Computed values

Compound, Space group, System, Functional, Remark, Apparent carrier conc. n_Hall at 295 K (from magnitude of avg. RH) [×10²² cm⁻³], 295 K Hall mobility per nm of MFP [cm2/V·s]
Rb2Zn5Sb4, "Cmcm, orthorhombic", "at the r2SCAN equilibrium geometry, lattice constants ordered b < a < c", r²SCAN + Boltzmann transport with a constant mean free path, "this method missed its lab check; without dispersion, so weakly bound layers or chains may lie too far apart; its Fermi surface is small, so slight doping could change this greatly; it has a gap, or nearly one, in some functional, so may be no metal; the bands' parts of the mean Hall coefficient nearly cancel, so unequal scattering could change even its sign; so anisotropic that a polycrystal's value can lie far from the mean", 0.0340, 3.08
Zr3In, "Pm-3m, cubic", cell and coordinates from the r²SCAN meta-GGA, r²SCAN + Boltzmann transport with a constant mean free path, this method missed its lab check, 1.70, 2.46
Hf2Be17, "R-3m, rhombohedral", cell and coordinates from the r²SCAN meta-GGA, r²SCAN + Boltzmann transport with a constant mean free path, "this method missed its lab check; the bands' parts of the mean Hall coefficient nearly cancel, so unequal scattering could change even its sign", 2.45, 1.41
Y3Tl5, "Cmcm, orthorhombic", "at the r2SCAN equilibrium geometry, lattice constants ordered b < a < c", PBEsol + Boltzmann transport with a constant mean free path, the same calculation in r2SCAN missed its lab check, 3.11, 0.852
PdHg, P213, r2SCAN structure, r²SCAN+SOC + Boltzmann transport with a constant mean free path, the same calculation in r2SCAN missed its lab check, 3.98, 1.13
La3Sn7, "Cmmm, orthorhombic", "r²SCAN geometry, a < c < b setting", LAK + Boltzmann transport with a constant mean free path, the same calculation in r2SCAN missed its lab check, 3.91, 0.673
V2GaC, P63/mmc, r2SCAN structure, r²SCAN+SOC + Boltzmann transport with a constant mean free path, the same calculation in r2SCAN missed its lab check, 6.36, 0.825
KC8, Fddd, "r2SCAN structure, axes a < b < c", PBEsol + Boltzmann transport with a constant mean free path, the same calculation in r2SCAN missed its lab check; so anisotropic that a polycrystal's value can lie far from the mean, 1.08, 2.96